Compound & System & Method & Remark & Reaction free energy (25 °C, 1 bar of each gas) [eV] & Reaction free energy (400 °C, 1 bar of each gas) [eV] & Reaction free energy (900 °C, 1 bar of each gas) [eV] \\
\hline
a-Si:H (10% H, H$_{12}$Si$_{108}$ cell) & reaction Si-Si + CH3OH → Si-OCH3 + H-Si of one molecule with one Si-Si bond, attack on Si bonded to 4 Si at one representative 2.38 Å bond, displacing Si bonded to 4 Si at 96°, 110° and 131° to the breaking bond & r²SCAN+rVV10 & this method missed its lab check on reaction energies; a learned potential made the glass; some cells of the glass have a lower form; the search may have missed a lower form & 2.37 & 3.08 & 3.96 \\